Calculated properties

r2SCAN+rVV10 gives the etch step (*O)3SnF + HF(g) + H2O(g) → (*O)2SnF2···*OH + H2O(g) (HF adding across the Sn-O back bond, with H2O as the proton's relay; Sn in place of the reacting Si atom) on α-cristobalite SiO2(101) with 4.9 single silanols per nm² (1.63 nm² cell) a zero-point correction to the co-adsorption energy of both molecules before reaction of 0.21 eV and a zero-point correction to the reaction energy (from the separated reactants to the separated products) of 0.11 eV.